Computed values

[DFT-LDA] SrRh2Sn2 (I4/mmm), (101) facet, 8.2 Å thick layer: density of states within about 0.2 eV of the Fermi level = 0.496 states/eV per atom
[r2SCAN meta-GGA] Ti5AlSn2 (I4/mcm), (101) facet, 11.5 Å thick layer: density of states within about 0.2 eV of the Fermi level = 1.113 states/eV per atom
[r2SCAN+rVV10] MnFe2Ni3 (C2/m): density of states within about 0.2 eV of the Fermi level = 0.896 states/eV per atom, spin polarisation near the Fermi level = -67.65 %, largest spin moment on one atom = 3.616 μB
[r2SCAN+SOC] Mg5Pd (P4/mmm): density of states within about 0.2 eV of the Fermi level = 0.321 states/eV per atom
[HSEsol] ScZrRh2 (Fm-3m), (110) surface, 4.6 Å film: density of states within about 0.2 eV of the Fermi level = 0.557 states/eV per atom
[GGA-PBEsol] BaScSi (P4/nmm), (100) facet, 4.8 Å thick layer: density of states within about 0.2 eV of the Fermi level = 1.689 states/eV per atom
[GGA-PBEsol] FeCo2Al3 (P4/mmm), (101) facet, 10.7 Å thick layer: density of states within about 0.2 eV of the Fermi level = 0.625 states/eV per atom, spin polarisation near the Fermi level = -15.67 %, largest spin moment on one atom = 1.901 μB
[r2SCAN+SOC] YRh2B2C (I4/mmm): density of states within about 0.2 eV of the Fermi level = 0.321 states/eV per atom
[GGA-PBEsol] CaLaPd4Ge2 (P-6m2), (11-20) surface, 10.9 Å film: density of states within about 0.2 eV of the Fermi level = 0.664 states/eV per atom
[GGA-PBEsol] Co2Ag2Cu (R3m), (11-20) facet, 8.0 Å thick layer: density of states within about 0.2 eV of the Fermi level = 0.977 states/eV per atom, largest spin moment on one atom = 1.837 μB
[r2SCAN meta-GGA] CoNi2Cu2 (P-3m1): density of states within about 0.2 eV of the Fermi level = 0.776 states/eV per atom, spin polarisation near the Fermi level = -62.23 %, largest spin moment on one atom = 1.972 μB
[HSE06 hybrid DFT] FeNi4Al (C2/m), (100) facet, 15.2 Å thick layer: density of states within about 0.2 eV of the Fermi level = 0.278 states/eV per atom, spin polarisation near the Fermi level = -15.69 %, largest spin moment on one atom = 3.409 μB
[DFT-LDA] MoPt2 (Immm), (001) facet, 8.3 Å thick layer: density of states within about 0.2 eV of the Fermi level = 0.895 states/eV per atom
[r2SCAN meta-GGA] La2FeCoCGe2 (Cm), (010) facet, 4.0 Å thick layer (remark: doubtful): density of states within about 0.2 eV of the Fermi level = 0.416 states/eV per atom, spin polarisation near the Fermi level = 0.58 %, largest spin moment on one atom = 1.924 μB
[MS1] Sr2In3Bi2 (C2/m): density of states within about 0.2 eV of the Fermi level = 0.462 states/eV per atom
[optB88-vdW] AuSnBi2 (Pmmn), (100) facet, 5.9 Å thick layer (remark: doubtful): density of states within about 0.2 eV of the Fermi level = 0.541 states/eV per atom